1. 2×1-reconstructed (100) face of silicon with one hydrogen atom chemisorbed on every dimer atom, band of the antisymmetric N-C stretch of CH3 bonded to N (mixed with the rock of CH3 bonded to N; 2 modes per cell) at the reacting site after the step Si-H* + HfCp(NMe2)3 → Si-Hf(C5H5)(NMe2)2* + HNMe2, in-plane cell area of 1.2 nm²: PBEsol (remark: the product may have lower forms) intensity-weighted average harmonic wavenumber 1172 cm-1
2. β-Si$_3$N$_4$(0001) surface terminated with 6.0 NH$_2$ and 6.0 NH per nm², band of the N-H stretch of hydrogen-bonded NH bonded to two Si (one mode per cell) at the reacting site after the step N-HfCl3* + NH3 → N-HfCl2(NH2)* + HCl (earlier: HfCl4 binds at N-H and loses Cl as HCl), in-plane cell area of 1.5 nm²: PBEsol (remark: such values missed their lab check in r2SCAN+rVV10; the product may have lower forms) vibrational frequency in the harmonic approximation 2835 cm-1
3. bare Ru(0001) surface, band of the wag of CH2 bonded to C and three Ru (mixed with the twist of CH2 bonded to C and three Ru; antisymmetric deformation of CH3 bonded to C; one mode per cell) at the reacting site before the step Et* + H* → C2H6 (earlier: C2H6 dissociates at a bond to H), in-plane cell area of 1.0 nm²: r2SCAN+rVV10 (remark: such values missed their lab check in r2SCAN+rVV10) vibrational frequency in the harmonic approximation 1427 cm-1, harmonic band position after H → D exchange 1064 cm-1
4. fluorinated α-Al2O3(1-102), with 8.2 terminal F and 8.2 bridging F per nm², band of the Al-F stretch of F bonded to Al (mixed with the motion of the slab's own bonds; the higher in wavenumber of 2 such; one mode per cell), in-plane cell area of 1.2 nm²: PBEsol (remark: such values missed their lab check in r2SCAN+rVV10) vibrational frequency in the harmonic approximation 920 cm-1